DFT results

According to RPBE on r2SCAN geometries, niobium interstitial in amorphous Ta39Al14N47 (relaxed from the largest voids, mean over sites) (remark: the same calculation in r2SCAN missed its lab check; a learned potential made the glass; single hops understate the barrier to diffusion) has a lowest barrier for a single hop of 1.54 eV and a solution energy at the saddle point of the lowest-barrier hop, relative to bulk Nb of 2.66 eV.

At the RPBE on r2SCAN geometries level, potassium interstitial in amorphous Ru50Zr50 (relaxed from the largest voids, mean over sites) (remark: the same calculation in r2SCAN missed its lab check; a learned potential made the glass; single hops understate the barrier to diffusion) shows a lowest barrier for a single hop of 1.07 eV.

At the PBEsol on r2SCAN geometries level, zirconium interstitial in amorphous WSi2 (relaxed from the largest voids, mean over sites) (remark: the same calculation in r2SCAN missed its lab check; a learned potential made the glass; the glass settled further at some sites; single hops understate the barrier to diffusion) shows a lowest barrier for a single hop of 1.67 eV and a solution energy at the saddle point of the lowest-barrier hop, relative to bulk Zr of 0.43 eV.

At the r²SCAN level, an extra Sn atom in amorphous Mo2C (relaxed from the largest voids, mean over sites) (remark: this method missed its lab check; a learned potential made the glass; single hops understate the barrier to diffusion) shows a lowest barrier for a single hop of 1.94 eV and a solution energy at the saddle point of the lowest-barrier hop, relative to bulk Sn of 4.14 eV.

At the RPBE on r2SCAN geometries level, an extra Ta atom in amorphous Pd80Si20 (relaxed from the largest voids, mean over sites) (remark: the same calculation in r2SCAN missed its lab check; a learned potential made the glass; other atoms move most in some hops; single hops understate the barrier to diffusion) shows a lowest barrier for a single hop of 0.87 eV.

According to r²SCAN, an extra Sb atom in amorphous Cu50Zr50 (relaxed from the largest voids, mean over sites) (remark: this method missed its lab check; a learned potential made the glass; other atoms move most in some hops; single hops understate the barrier to diffusion) has a lowest barrier for a single hop of 0.98 eV.

According to r²SCAN, an extra Sn atom in amorphous Pd80Si20 (relaxed from the largest voids, mean over sites) (remark: this method missed its lab check; a learned potential made the glass; single hops understate the barrier to diffusion) has a lowest barrier for a single hop of 0.99 eV.

At the r²SCAN level, an extra Y atom in amorphous Mo2C (relaxed from the largest voids, mean over sites) (remark: this method missed its lab check; a learned potential made the glass; single hops understate the barrier to diffusion) shows a lowest barrier for a single hop of 4.49 eV and a solution energy at the saddle point of the lowest-barrier hop, relative to bulk Y of 5.33 eV.

According to RPBE on r2SCAN geometries, an extra Sb atom in amorphous Ru46W28N26 (relaxed from the largest voids, mean over sites) (remark: the same calculation in r2SCAN missed its lab check; a learned potential made the glass; single hops understate the barrier to diffusion) has a lowest barrier for a single hop of 1.46 eV.

According to RPBE on r2SCAN geometries, an extra La atom in amorphous Ni60Nb40 (relaxed from the largest voids, mean over sites) (remark: the same calculation in r2SCAN missed its lab check; a learned potential made the glass; other atoms move most in some hops; single hops understate the barrier to diffusion) has a lowest barrier for a single hop of 1.64 eV.

At the PBEsol on r2SCAN geometries level, lanthanum interstitial in amorphous Ru72B28 (relaxed from the largest voids, mean over sites) (remark: the same calculation in r2SCAN missed its lab check; a learned potential made the glass; some hops end in hardly any well; other atoms move most in some hops; single hops understate the barrier to diffusion) shows a lowest barrier for a single hop of 2.95 eV.

At the RPBE on r2SCAN geometries level, beryllium interstitial in amorphous Ru72B28 (relaxed from the largest voids, mean over sites) (remark: the same calculation in r2SCAN missed its lab check; a learned potential made the glass; single hops understate the barrier to diffusion) shows a lowest barrier for a single hop of 1.16 eV.

According to PBEsol on r2SCAN geometries, zinc interstitial in amorphous TiB2 (relaxed from the largest voids, mean over sites) (remark: the same calculation in r2SCAN missed its lab check; a learned potential made the glass; the glass settled further at some sites; single hops understate the barrier to diffusion) has a lowest barrier for a single hop of 1.90 eV.

At the RPBE on r2SCAN geometries level, an extra P atom in amorphous TaB2 (relaxed from the largest voids, mean over sites) (remark: the same calculation in r2SCAN missed its lab check; a learned potential made the glass; single hops understate the barrier to diffusion) shows a lowest barrier for a single hop of 1.62 eV and a solution energy at the saddle point of the lowest-barrier hop, relative to bulk P of 2.79 eV.

According to r²SCAN, yttrium interstitial in amorphous Ni50Zr50 (relaxed from the largest voids, mean over sites) (remark: this method missed its lab check; a learned potential made the glass; single hops understate the barrier to diffusion) has a lowest barrier for a single hop of 1.39 eV.

At the RPBE on r2SCAN geometries level, an V atom inserted into amorphous W2C (relaxed from the largest voids, mean over sites) (remark: the same calculation in r2SCAN missed its lab check; a learned potential made the glass; the glass settled further at some sites; single hops understate the barrier to diffusion) shows a lowest barrier for a single hop of 1.71 eV and a solution energy at the saddle point of the lowest-barrier hop, relative to bulk V of 1.34 eV.